First-principles data

Calculations on RbIrAsO6 in P312 with OFR2 yield a density of states within about 0.2 eV of the Fermi energy of 0.570 states/eV per atom, a spin polarization near EF of 30.94 % and a maximum site-projected spin moment of 0.842 μB.
With MS2, we obtain for Zr2NbSi2 in P4/mbm a density of states within about 0.2 eV of the Fermi energy of 0.405 states/eV per atom.
Calculations on Ti₄CoCu in No. 123 (biaxially strained by +1% in the (110) plane) with DFT-r2SCAN yield a density of states within about 0.2 eV of the Fermi energy of 0.614 states/eV per atom, a spin polarization near EF of 4.09 %, a maximum site-projected spin moment of 1.187 μB, an E_strain of 1.751 meV/atom and a half-trace of the in-plane stress tensor (compression negative) of 2.025 GPa.
Calculations on Nb2PdSe4 in C2/m (on the lattice of Nb2PdTe4) with DFT-r2SCAN (remark: doubtful: a control may not isolate what it is meant to, or may not be quite as described) yield a density of states within about 0.2 eV of the Fermi energy of 0.271 states/eV per atom.
With DFT-PBEsol, we obtain for In₂Al₃As₃Bi₂ in No. 44 a density of states within about 0.2 eV of the Fermi energy of 0.073 states/eV per atom.
With BEEF-vdW, we obtain for YAg₃Al₂ in No. 65 a density of states within about 0.2 eV of the Fermi energy of 0.420 states/eV per atom.
Calculations on Hg₂GaBi₅ in No. 8 with DFT-r2SCAN (remark: doubtful: it relaxed to a cell whose proportions differ from the given one's by over 8%) yield a density of states within about 0.2 eV of the Fermi energy of 0.405 states/eV per atom.
With WC, we obtain for Rh in No. 225 a density of states within about 0.2 eV of the Fermi energy of 1.269 states/eV per atom and a mean Fermi speed of 6.227 10⁵ m/s.
With DFT-PBEsol, we obtain for Ir₇RhNi₂ in No. 156 (uniaxial strain ∥ [0001]: -3%) (remark: doubtful: the average over energy may be far from the value at the Fermi level itself, and can even change the other way) a density of states within about 0.2 eV of the Fermi energy of 1.291 states/eV per atom.
Experiment gives unstrained FeTe (P4/nmm) an ordered moment of 2.3 μB (for Fe, approximate). With AM05, we obtain for FeTe in Fm-3m (on the lattice of GaTe) a density of states within about 0.2 eV of the Fermi energy of 2.905 states/eV per atom, a mean Fermi speed of 1.629 10⁵ m/s, a spin polarization near EF of -80.76 % and a maximum site-projected spin moment of 3.103 μB.
With DFT-PBEsol, we obtain for ordered Sn₀.₆₂₅Si₀.₃₇₅ in No. 115 (+2.25% [110]/[001] shear strain) a density of states within about 0.2 eV of the Fermi energy of 0.148 states/eV per atom, an E_strain of 1.539 meV/atom and a shear stress τ of 0.765 GPa.
With BEEF-vdW, we obtain for Au₄InSb₃ in No. 65 ((010) biaxial strain, ε∥ = +1.5%, ε⊥ = 0) a density of states within about 0.2 eV of the Fermi energy of 0.508 states/eV per atom, an E_strain of 4.860 meV/atom and a half-trace of the in-plane stress tensor (compression negative) of 2.021 GPa.
With DFT-PBEsol, we obtain for Co₄AgRu₅ in No. 123 (same cell size and shape as Co₄AgAl₅) a density of states within about 0.2 eV of the Fermi energy of 1.448 states/eV per atom, a spin polarization near EF of -42.01 %, an elastic tensor component C11 of 244.4 GPa, an elastic tensor component C12 of 269.2 GPa, an elastic tensor component C13 of 349.9 GPa and an elastic tensor component C33 of 262.5 GPa.
With HSEsol, we obtain for ordered CaZn₂Al₀.₅Ga₁.₅ in No. 21 a density of states within about 0.2 eV of the Fermi energy of 0.276 states/eV per atom.
With MVS, we obtain for Co₄Ga₃Ge in No. 166 a density of states within about 0.2 eV of the Fermi energy of 0.405 states/eV per atom, a spin polarization near EF of 26.05 % and a maximum site-projected spin moment of 0.732 μB.
Calculations on PbO2 in Fm-3m with GW (G₀W₀@PBEsol) yield a density of states within about 0.2 eV of the Fermi energy of 0.295 states/eV per atom and a mean Fermi speed of 2.170 10⁵ m/s.
With WC, we obtain for RuO₂ in No. 12 ((001) biaxial strain, ε∥ = +1%, ε⊥ = 0) a density of states within about 0.2 eV of the Fermi energy of 0.559 states/eV per atom.
With DFT-r2SCAN, we obtain for MnRu₂PtNi₄ in No. 123 (same cell size and shape as MnCo₂PtNi₄) (remark: doubtful) a density of states within about 0.2 eV of the Fermi energy of 1.320 states/eV per atom, a spin polarization near EF of 28.21 % and a maximum site-projected spin moment of 3.360 μB.
Calculations on ScHfIrCo in No. 216 (biaxially strained by +2% in the (110) plane) with vdW-DF yield a density of states within about 0.2 eV of the Fermi energy of 0.603 states/eV per atom, a mean Fermi speed of 3.680 10⁵ m/s, a spin polarization near EF of 8.85 % and a maximum site-projected spin moment of 0.881 μB.
With DFT-HSE06, we obtain for Mo₂CrNiN in No. 123 a density of states within about 0.2 eV of the Fermi energy of 0.561 states/eV per atom.
Calculations on NbRu₃ in No. 139 (uniaxial strain ∥ [001]: -2.4%) with r2SCAN+rVV10 yield a density of states within about 0.2 eV of the Fermi energy of 1.031 states/eV per atom, a mean Fermi speed of 4.575 10⁵ m/s, an E_strain of 7.191 meV/atom and a uniaxial normal stress (compression negative) of -5.975 GPa.
Calculations on SrAgBi in No. 187 with WC yield a density of states within about 0.2 eV of the Fermi energy of 0.264 states/eV per atom and a mean Fermi speed of 3.951 10⁵ m/s.
With rev-vdW-DF2, we obtain for CuAl₅ in No. 164 a density of states within about 0.2 eV of the Fermi energy of 0.413 states/eV per atom.
With HSE12, we obtain for SrAsF in Cmcm (on the lattice of BaAsF) (remark: doubtful: the k-mesh, or the interpolation on it, may be too coarse) a density of states within about 0.2 eV of the Fermi energy of 0.159 states/eV per atom.
With DFT-HSE06, we obtain for ScPt₃Ge in No. 99 a density of states within about 0.2 eV of the Fermi energy of 0.317 states/eV per atom, a G_Hill of 50.61 GPa, a Young's modulus (Voigt–Reuss–Hill average) of 135.1 GPa, an elastic tensor component C11 of 202.0 GPa, an elastic tensor component C12 of 112.9 GPa and an elastic tensor component C13 of 92.89 GPa.
With DFT (LDA), we obtain for CuTi₄Al₅ in No. 123 a density of states within about 0.2 eV of the Fermi energy of 0.729 states/eV per atom.
Calculations on Mn₄NiIr₃ in No. 139 with rMS-RPBEl yield a density of states within about 0.2 eV of the Fermi energy of 0.639 states/eV per atom, a spin polarization near EF of 63.22 % and a maximum site-projected spin moment of 3.605 μB.
With DFT-r2SCAN, we obtain for Sr₂Sn₂Bi in No. 65 a density of states within about 0.2 eV of the Fermi energy of 0.308 states/eV per atom.
Calculations on TiV₂Cr in No. 71 with DFT-HSE06 yield a density of states within about 0.2 eV of the Fermi energy of 0.910 states/eV per atom and a mean Fermi speed of 3.536 10⁵ m/s.
Calculations on Fe6InSi in R-3m with DFT-r2SCAN yield a density of states within about 0.2 eV of the Fermi energy of 0.576 states/eV per atom, a spin polarization near EF of -42.20 % and a maximum site-projected spin moment of 2.674 μB.
With DFT (LDA), we obtain for HfFe₃PtNi in No. 25 (at a pressure of 2.5 GPa) a density of states within about 0.2 eV of the Fermi energy of 1.169 states/eV per atom, a spin polarization near EF of -47.70 % and a maximum site-projected spin moment of 2.385 μB.
With MN15-L, we obtain for ordered Sr₀.₅Ca₀.₅PdAl₂Si in No. 5 (biaxially strained by +2.4% in the (100) plane) a density of states within about 0.2 eV of the Fermi energy of 0.253 states/eV per atom.